DFT results

Formula & Space group & System & Theory & Remark & Result \\
\hline
HfCo3B & Pm-3m & - & DFT (LDA) & without LO-TO splitting & highest optical phonon frequency at Γ 733 1/cm \\
CrNi2Ag & P4/mmm & at 10 GPa & hybrid DFT (HSE06) & - & N(E) within ~0.2 eV of EF 0.502 states/eV per atom; average band velocity magnitude at EF 4.488 10⁵ m/s \\
δ′-Ti2N & - & biaxially strained by -3% in the (100) plane, cell otherwise fixed & DFT (r2SCAN) & - & average nearest-neighbor distance 2.010 Å; minimum first-shell distance around N 2.007 Å; longest N bond length in the first coordination shell 2.068 Å \\
Cs3TeO3F3 & R3 & - & DFT (LDA) & - & computed minimum direct band gap 2.758 eV \\
Hf4AgCu & P4/mmm & - & DFT (PBEsol) & - & computed VBM–CBM gap 0.00 eV \\
KTlPb2Cl6 & R3 & - & DFT (PBEsol) & - & computed minimum direct band gap 2.920 eV \\
ZnCd3O4 & Pm-3m & - & vdW-DF3-opt2 & doubtful: the cell and its end members may not have kept one structure & alloy formation enthalpy from the Fm-3m parent compounds ZnO and CdO 70.60 meV per atom \\
BClBrI & P2_1/m & under 3 GPa & DFT (LDA) & without LO-TO splitting & highest optical phonon frequency at Γ 890 1/cm \\
Rb2AuCuSe2 & C2/m & keeping the Cs2AuCuSe2 lattice & DFT (PBEsol) & - & computed minimum direct band gap 1.365 eV \\
LiNbS3 & R3c & - & DFT (PBEsol) & - & lowest zone-center optical phonon frequency (negative if imaginary) 36.18 1/cm \\
Ba2HFI2 & P-4m2 & uniaxial strain ε = +1.6% along [110] & DFT (PBEsol) & - & V/N 27.7 Å^3/atom \\
CdZn3Te4 & P-4m2 & - & DFT (r2SCAN) & - & V/N 30.1 Å^3/atom \\